Calculated properties

r²SCAN predicts that ordered Ge<sub>0.5</sub>Si<sub>0.5</sub>O<sub>2</sub> in #82 has an effective hole mass parallel to the ab plane of 13 m_e and a c-axis hole effective mass of 18 m_e.
r²SCAN+rVV10 predicts that F4 Tl1 in #12 has a m*<sub>h</sub> (11° off [101]) of 5.9 m_e, a m*<sub>h</sub> (∥ [10−1]) of 10 m_e and a hole effective mass along b of 16 m_e.
r²SCAN+rVV10 predicts that Br6 Cl1 S1 Ta3 in #156 has an effective hole mass parallel to the ab plane of 6.7 m_e and a c-axis hole effective mass of 8.6 m_e.
r²SCAN gives Ag2 Ba1 F8 Si1 in #10 a hole effective mass along b of 4.5 m_e, a m* of holes at 18° from the c-axis of 31 m_e and a hole effective mass m<sub>h</sub>* at 18° from the (100) normal of 47 m_e.
r²SCAN gives Be1 Ge1 Li2 S4 in #82 an effective hole mass parallel to the ab plane of 1.0 m_e and a c-axis hole effective mass of 0.68 m_e.
r²SCAN gives Ag1 O2 Sc1 in #194 an effective hole mass parallel to the ab plane of 1.7 m_e and a c-axis hole effective mass of 3.5 m_e.
r²SCAN gives As1 Np1 O5 in #15 a m*<sub>h</sub> (∥ [101]) of 6.3 m_e and a hole effective mass along b of 7.2 m_e.
r²SCAN+rVV10 predicts that Np1 Pu2 Rb2 S6 in #12 has a hole effective mass along b of 33 m_e and an a-axis hole mass m<sub>h</sub>,a of 35 m_e.
r²SCAN gives O6 Pd1 Ra1 Te1 in #149 an effective hole mass parallel to the ab plane of 3.9 m_e and a c-axis hole effective mass of 5.9 m_e.
r²SCAN+rVV10 predicts that Ho1 Rb3 Sb2 Te6 in #12 has a hole effective mass along b of 0.43 m_e, an a-axis hole mass m<sub>h</sub>,a of 0.43 m_e and an effective mass of holes along c* of 44 m_e.
r²SCAN+rVV10 predicts that Rb2SeS3 in C2/c has a m* of holes at 11° from the c-axis of 1.8 m_e, a hole effective mass along b of 2.6 m_e and a hole effective mass m<sub>h</sub>* at 11° from the (100) normal of 4.7 m_e.
r²SCAN predicts that Mg1 P2 Si1 in #33 has an a-axis hole mass m<sub>h</sub>,a of 0.30 m_e, a hole effective mass along b of 1.2 m_e and a c-axis hole effective mass of 2.0 m_e.
r²SCAN+U predicts that NaIn2WF8 in C2/m has a hole effective mass at 3° from the c* axis of 0.49 m_e, a m<sub>h</sub>* (3° from a) of 4.4 m_e and a hole effective mass along b of 5.0 m_e.
r²SCAN predicts that Ca6NiN5 in P63/mcm has an effective hole mass parallel to the ab plane of 4.5 m_e and a c-axis hole effective mass of 5.7 m_e.
r²SCAN gives K1 O6 P2 Y1 in #15 a m*<sub>h</sub> (∥ [10−1]) of 1.9 m_e, a m*<sub>h</sub> (6° off [101]) of 6.6 m_e and a hole effective mass along b of 12 m_e.
r²SCAN+rVV10 predicts that Ba1 Te2 in #140 has an effective hole mass parallel to the ab plane of 0.31 m_e and a c-axis hole effective mass of 1.8 m_e.
r²SCAN predicts that F1 K1 O2 Se1 in #11 has a hole effective mass m<sub>h</sub>* at 7° from the (100) normal of 2.0 m_e, a m* of holes at 7° from the c-axis of 4.6 m_e and a hole effective mass along b of 8.1 m_e.
r²SCAN+rVV10 predicts that C<sub>12</sub>H<sub>15</sub>N<sub>5</sub>O<sub>3</sub> in #2 has a m*<sub>h</sub> (10° off [111]) of 27 m_e and a m*<sub>h</sub> (17° off [1−10]) of 43 m_e.
r²SCAN+rVV10 predicts that P11 Tl3 in #8 has a m<sub>h</sub>* (3° from a) of 0.47 m_e, a hole effective mass at 3° from the c* axis of 1.1 m_e and a hole effective mass along b of 1.6 m_e.
r²SCAN+rVV10 gives Mg1 Na1 Rb1 Te2 in #119 an effective hole mass parallel to the ab plane of 1.8 m_e and a c-axis hole effective mass of 0.45 m_e.
r²SCAN gives Hf3 O12 Sr4 Ti1 in #2 a m*<sub>h</sub> (∥ [110]) of 2.3 m_e, a m*<sub>h</sub> (2° off [1−10]) of 2.7 m_e and a hole effective mass at 2° from the c* axis of 5.6 m_e.
r²SCAN+rVV10 predicts that C<sub>10</sub>H<sub>12</sub>N<sub>2</sub>O<sub>2</sub>S in #2 has a m*<sub>h</sub> (2° off [011]) of 5.3 m_e.
r²SCAN+U gives MnCmO3 in Pnma a hole effective mass along b of 2.1 m_e, an a-axis hole mass m<sub>h</sub>,a of 2.6 m_e and a c-axis hole effective mass of 4.2 m_e.
r²SCAN+rVV10 gives O6 P2 Sn1 in #14 a m* of holes at 17° from the c-axis of 2.6 m_e, a hole effective mass m<sub>h</sub>* at 17° from the (100) normal of 8.3 m_e and a hole effective mass along b of 10 m_e.